DFT results

Crystal, Symmetry, Case, Functional, Remark, Energy relative to the Cm order with 58% unlike pairs [meV/atom]
Cs3Rb5O4, R3m, -, HSE06+D3(BJ), doubtful: it includes the strain energy of another functional's geometry, -2.311
CdO2Zn, Cm, "P1-ordered, unlike-pair fraction 54%", LDA, doubtful: it includes the strain energy of another functional's geometry, 6.177
Mg2S3SeZn2, P1, "Cm-ordered, unlike-pair fraction 50%", LAK, doubtful: it includes the strain energy of another functional's geometry, -3.237